Computed values

Calculations on Ga$_{6}$N$_{3}$PAs$_{2}$ [#157] with MS-B86bl yield a density of states within about 0.4 eV of the Fermi level of 0.099 states/eV per atom. Calculations on In substituting for Sc (6-fold site) in Sc8C3NS3 [R-3m] (1 in 16) with r2SCAN+SOC yield a density of states within about 0.4 eV of the Fermi level of 0.300 states/eV per atom. Calculations on the point defect Fe$_{Mn}$ in YCuMnTe$_{3}$ [#63] (on 1 of 6 sublattice sites) with DFT (LDA) (remark: doubtful: the run may have ended in a false, metastable or unconverged electronic or spin state) yield a density of states within about 0.4 eV of the Fermi level of 0.404 states/eV per atom, a spin polarisation near the Fermi level of -5.38 % and a net spin moment of the cell of 24.27 μB. Calculations on the point defect O$_{N}$ in Ti$_{6}$CN$_{2}$ [#136] (on 1 of 8 sublattice sites) with DFT-PBEsol yield a density of states within about 0.4 eV of the Fermi level of 0.538 states/eV per atom. Calculations on La$_{2}$Rh$_{4}$AlGe$_{3}$ [#115] with DFT-r2SCAN yield a density of states within about 0.4 eV of the Fermi level of 0.605 states/eV per atom. With HISS, we obtain for the point defect v$_{Ti}^{0}$ (site 1 of 2) in Ti$_{6}$VMoC$_{4}$ [#160] (24 atoms/cell) a density of states within about 0.4 eV of the Fermi level of 0.397 states/eV per atom. Calculations on the point defect Co$_{Mn}$ in tau-manganese aluminum (on 1 of 16 sublattice sites) with DFT-r2SCAN (remark: doubtful: the cells may be in different spin or electronic states, so their differences needn't come from the stated change) yield a density of states within about 0.4 eV of the Fermi level of 0.532 states/eV per atom, a spin polarisation near the Fermi level of -39.35 %, a net spin moment of the cell of 39.65 μB and a largest spin moment on one atom of 2.953 μB. With DFT-r2SCAN, we obtain for the point defect C$_{i}^{0}$ in Ta$_{2}$NbWCo$_{8}$ [#156] (36 atoms/cell) a density of states within about 0.4 eV of the Fermi level of 1.091 states/eV per atom, a spin polarisation near the Fermi level of -21.65 %, a net spin moment of the cell of 37.79 μB and a largest spin moment on one atom of 1.818 μB. With SOGGA, we obtain for ZrMnPt$_{2}$ [#123] a density of states within about 0.4 eV of the Fermi level of 0.575 states/eV per atom, a spin polarisation near the Fermi level of -79.05 % and a largest spin moment on one atom of 3.069 μB. With DFT-r2SCAN, we obtain for a neutral Pd vacancy (site 5 of 6) in Pd15CuIn4 [P4/mmm] (40-atom cell) a density of states within about 0.4 eV of the Fermi level of 0.718 states/eV per atom. With DFT-PBEsol, we obtain for the point defect Al$_{Ge}$ (site 2 of 2) in Y$_{2}$Ge [#157] (on 1 of 9 sublattice sites) a density of states within about 0.4 eV of the Fermi level of 1.242 states/eV per atom. With DFT-HSE06, we obtain for Zn$_{2}$Pt$_{16}$Si$_{9}$ [#1] (closely spaced dopants) a density of states within about 0.4 eV of the Fermi level of 0.172 states/eV per atom. With r2SCAN+D4+SOC, we obtain for Sr6AuN [C2/m] a density of states within about 0.4 eV of the Fermi level of 0.721 states/eV per atom. With DFT-HSE06, we obtain for a neutral Sn-on-Cu antisite in Pd2CuSn [P4/mmm] (32-atom cell) a density of states within about 0.4 eV of the Fermi level of 0.395 states/eV per atom. With DFT (LDA), we obtain for the point defect Cu$_{i}^{0}$ in Si$_{4}$C [#44] (30 atoms/cell) a density of states within about 0.4 eV of the Fermi level of 0.137 states/eV per atom. With DFT-r2SCAN, we obtain for the point defect Fe$_{Pd}$ (site 1 of 2) in D022 TaPd$_{3}$ (on 1 of 27 sublattice sites) a density of states within about 0.4 eV of the Fermi level of 0.382 states/eV per atom, a spin polarisation near the Fermi level of -8.87 %, a net spin moment of the cell of 2.248 μB and a largest spin moment on one atom of 2.566 μB. Calculations on the point defect Cd$_{In}$ in Pd$_{3}$InSn$_{2}$ [#12] (on 1 of 6 sublattice sites) with DFT-r2SCAN yield a density of states within about 0.4 eV of the Fermi level of 0.424 states/eV per atom. Calculations on the point defect Ga$_{Mo}$ in β-molybdenum diboride [#166] (on 1 of 8 sublattice sites) with DFT-HSE06 yield a density of states within about 0.4 eV of the Fermi level of 0.173 states/eV per atom. With MN15-L, we obtain for La$_{2}$YSb$_{2}$ [#127] a density of states within about 0.4 eV of the Fermi level of 0.882 states/eV per atom. With DFT-r2SCAN, we obtain for ordered IrRhZnAl$_{0.5}$In$_{0.5}$ [#111] (remark: doubtful) a density of states within about 0.4 eV of the Fermi level of 0.301 states/eV per atom. With DFT-HSE06, we obtain for a neutral Ag vacancy (site 3 of 4) in Ag4CuIn3 [P3m1] (32-atom cell) a density of states within about 0.4 eV of the Fermi level of 0.256 states/eV per atom. With DFT-HSE06, we obtain for the point defect Nb$_{Hf}$ (site 1 of 2) in Hf$_{4}$Zr$_{2}$C$_{5}$ [#166] (on 1 of 12 sublattice sites) a density of states within about 0.4 eV of the Fermi level of 0.326 states/eV per atom. Calculations on the point defect Ga$_{Al}$ (site 1 of 2) in Co$_{2}$NiCuAl$_{4}$ [#38] (on 1 of 16 sublattice sites) with DFT-r2SCAN yield a density of states within about 0.4 eV of the Fermi level of 0.465 states/eV per atom. Calculations on the point defect Ag$_{Au}^{0}$ in AuAgIn [#107] (27 atoms/cell) with DFT-HSE06 yield a density of states within about 0.4 eV of the Fermi level of 0.286 states/eV per atom.